First-principles data

crystal, case, method, remark, computed band gap (counting any defect levels) [eV]
"Pca2₁ HfO2 with 6.25% La on cation sites, compensated by vacancies on 1.56% of O sites", "(001) growth plane, +3% biaxial strain, disorder represented by a single quasi-random Hf30La2O63 supercell", HSE06 on r²SCAN+rVV10 geometries, not checked against measurements, 5.0
"P42/nmc-phase HfO2 whose cation sites are 6.25% Gd and whose O sites are 1.56% vacant, the vacancies compensating the dopant", "film constrained in plane to the (001) net of the polar phase, biaxially strained by -1%, own lowest-energy orientation, alloy modeled by one Hf30Gd2O63 SQS", DFT (r2SCAN), "not checked against measurements; the tetragonal cell is distorted, and is tetragonal only on average; 4f levels left out", 4.7
zinc blende AlN doped with 50% Sc on the cation sites, "zero external stress, random alloy modelled by one Al24Sc24N48 SQS", HSE06 on r²SCAN+rVV10 geometries, this method missed its lab check, 3.9
monoclinic (P21/c) ZrO2 where Ga occupies 12.5% of the cation sites and F occupies 6.25% of the anion sites, "zero external stress, random alloy modelled by one Zr28Ga4O60F4 SQS", HSE06 on r²SCAN+rVV10 geometries, not checked against measurements, 5.3